{"formula": "homogeneous gas-phase protolytic reaction between Pt(CH3O)2F4 and CH3OH producing Pt(CH3O)3F3 and HF", "xc": "transition-state theory with Eckart tunneling on ωB97M-V//ωB97X-D3(BJ)", "remark": "this method missed its lab check on rates; strong spin-orbit coupling is left out", "decadic logarithm of the fraction of reactive collisions in the infinite-pressure limit at 100 °C": -11.4, "decadic logarithm of the fraction of reactive collisions in the infinite-pressure limit at 200 °C": -9.9, "decadic logarithm of the fraction of reactive collisions in the infinite-pressure limit at 300 °C": -9.0, "decadic logarithm of the fraction of reactive collisions in the infinite-pressure limit at 400 °C": -8.2}
{"formula": "homogeneous gas-phase protolytic reaction between SiH3N(CH3)2 and CH3CH2OH producing SiH3OCH2CH3 and HN(CH3)2", "xc": "transition-state theory with Eckart tunneling on ωB97M-V//ωB97X-D3(BJ)", "remark": "this method missed its lab check on rates", "decadic logarithm of the fraction of reactive collisions in the infinite-pressure limit at 100 °C": -13.3, "decadic logarithm of the fraction of reactive collisions in the infinite-pressure limit at 200 °C": -11.9, "decadic logarithm of the fraction of reactive collisions in the infinite-pressure limit at 300 °C": -10.9, "decadic logarithm of the fraction of reactive collisions in the infinite-pressure limit at 400 °C": -10.2}
{"formula": "homogeneous gas-phase protolytic reaction between InH2F and H2 producing InH3 and HF", "xc": "transition-state theory with Eckart tunneling on ωB97M-V//ωB97X-D3(BJ)", "remark": "this method missed its lab check on rates", "decadic logarithm of the fraction of reactive collisions in the infinite-pressure limit at 100 °C": -14.0, "decadic logarithm of the fraction of reactive collisions in the infinite-pressure limit at 200 °C": -11.8, "decadic logarithm of the fraction of reactive collisions in the infinite-pressure limit at 300 °C": -10.3, "decadic logarithm of the fraction of reactive collisions in the infinite-pressure limit at 400 °C": -9.2}
{"formula": "the gas-phase protolysis SiCl3I + HI → SiCl2I2 + HCl", "xc": "transition-state theory with Eckart tunneling on ωB97M-V//ωB97X-D3(BJ)", "remark": "this method missed its lab check on rates", "decadic logarithm of the fraction of reactive collisions in the infinite-pressure limit at 100 °C": -29.2, "decadic logarithm of the fraction of reactive collisions in the infinite-pressure limit at 200 °C": -23.9, "decadic logarithm of the fraction of reactive collisions in the infinite-pressure limit at 300 °C": -20.3, "decadic logarithm of the fraction of reactive collisions in the infinite-pressure limit at 400 °C": -17.8}
{"formula": "homogeneous gas-phase protolytic reaction between RhF6 and CH3OH producing Rh(CH3O)F5 and HF", "xc": "transition-state theory with Eckart tunneling on ωB97M-V//ωB97X-D3(BJ)", "remark": "this method missed its lab check on rates; in ωB97M-V at 300 °C it's limited by collisions, so only an upper bound; a structure keeps a stray imaginary mode; needs a change of spin, so may be far slower; overstated, as the saddle lies below the reactants", "log10 P_rxn per collision at 100 °C, quartet path, k∞ limit": 0.0, "log10 P_rxn per collision at 200 °C, quartet path, k∞ limit": 0.0, "log10 P_rxn per collision at 300 °C, quartet path, k∞ limit": 0.0, "log10 P_rxn per collision at 400 °C, quartet path, k∞ limit": 0.0}
{"formula": "gas-phase protolysis Ti(N(CH3)2)3Cp + CH3OH → Ti(N(CH3)2)3(CH3O) + CpH", "xc": "transition-state theory with Eckart tunneling on ωB97M-V//ωB97X-D3(BJ)", "remark": "this method missed its lab check on rates; part of the path wasn't followed, so the barrier may be higher", "decadic logarithm of the fraction of reactive collisions in the infinite-pressure limit at 100 °C": -14.8, "decadic logarithm of the fraction of reactive collisions in the infinite-pressure limit at 200 °C": -12.9, "decadic logarithm of the fraction of reactive collisions in the infinite-pressure limit at 300 °C": -11.7, "decadic logarithm of the fraction of reactive collisions in the infinite-pressure limit at 400 °C": -10.8}
{"formula": "gas-phase formation of In(SiHCl2)F2 and HF from InF3 and SiH2Cl2 by silylation", "xc": "transition-state theory with Eckart tunneling on ωB97M-V//ωB97X-D3(BJ)", "remark": "not checked against measurements", "decadic logarithm of the fraction of reactive collisions in the infinite-pressure limit at 100 °C": -16.9, "decadic logarithm of the fraction of reactive collisions in the infinite-pressure limit at 200 °C": -14.3, "decadic logarithm of the fraction of reactive collisions in the infinite-pressure limit at 300 °C": -12.6, "decadic logarithm of the fraction of reactive collisions in the infinite-pressure limit at 400 °C": -11.4}
{"formula": "MoO2Cl2 + GeH4 → MoH(O)2Cl + GeH3Cl (gas-phase ligand exchange)", "xc": "transition-state theory with Eckart tunneling on ωB97M-V//ωB97X-D3(BJ)", "remark": "not checked against measurements", "decadic logarithm of the fraction of reactive collisions in the infinite-pressure limit at 100 °C": -21.0, "decadic logarithm of the fraction of reactive collisions in the infinite-pressure limit at 200 °C": -17.4, "decadic logarithm of the fraction of reactive collisions in the infinite-pressure limit at 300 °C": -15.0, "decadic logarithm of the fraction of reactive collisions in the infinite-pressure limit at 400 °C": -13.4}